{"compound": "InS", "system": "nanosheet", "method": "GGA-PBEsol", "electron affinity [eV]": 4.5}
{"compound": "GaBAsSb(11-20) surface", "space_group": "R3m", "system": "7.7 Å slab", "method": "GGA-PBEsol", "surface energy [J/m²]": 0.8}
{"compound": "ZrOTe", "space_group": "P213", "method": "GGA-PBE", "bulk modulus [GPa]": 110}
{"compound": "SrBiSbO6", "space_group": "P312", "system": "(11-20) surface, 10.9 Å film", "method": "PBE+D3(BJ)", "electron affinity [eV]": 5.9}
{"compound": "MoSeTe", "space_group": "R3m", "system": "nanosheet, 3L", "method": "MS2", "remark": "doubtful", "electron affinity [eV]": 5.5}
{"compound": "rock-salt MgSe(110) surface", "system": "9.7 Å slab", "method": "PBEsol+D3", "electron affinity [eV]": 4.0}
{"compound": "FeRu", "space_group": "P4/mmm", "system": "(110) surface, 3.6 Å film", "method": "GGA-PBEsol", "remark": "doubtful", "surface energy [J/m²]": 3.3}
{"compound": "ceria (CeO₂)", "experimental value": "static permittivity 26 (bulk)", "method": "GGA-PBE", "static dielectric constant": 31}
{"compound": "R8 Ge", "system": "neutral lattice vacancy (V_Ge) (site 1 of 2), relative to the pure elements, supercell of 32 atoms", "method": "GGA-PBE", "formation energy [eV]": 1.2}
{"compound": "Si3C2Ge", "space_group": "C2221", "system": "(110) surface, 4.6 Å film", "method": "GGA-PBE", "mean distance to the nearest neighbour [Å]": 1.921, "distance between the film's outermost nuclei [Å]": 3.713, "shortest distance between two atoms [Å]": 1.826}
{"compound": "MoSTe", "system": "Bi substituting for Te in a sheet, 1 in 12", "method": "SevenNet-l3i5 (machine-learned potential)", "substitution energy [eV]": 0.7}
{"compound": "LaRhGe3", "space_group": "I4mm", "system": "(100) surface, 4.4 Å film", "method": "LDA", "work function [eV]": 4.4}
{"compound": "C49 TiSi₂(100) surface", "system": "3.5 Å slab", "experimental value": "TiSi2 (Fddd): work function 3.95 eV", "method": "optB88-vdW", "work function [eV]": 4.5}
{"compound": "WSSe", "space_group": "P3m1", "system": "Se-site P (P_Se) (site 1 of 4), 1 out of 12", "method": "PBE+D3(BJ)", "substitution energy [eV]": 1.1}
{"compound": "TiCrC2", "space_group": "R-3m", "method": "GGA-PBEsol", "lattice constant a [Å]": 2.930, "lattice constant c [Å]": 14.43}
{"compound": "TiS₂", "space_group": "P-3m1", "system": "nanosheet, 1-layer", "method": "PBE+D3(BJ)", "density of states within about 0.2 eV of the Fermi level [states/eV per atom]": 0.148}